AlLa5O9 (P3m1) by SevenNet-l3i5 (machine-learned potential) (remark: without LO-TO splitting) => top optical phonon 708 cm⁻¹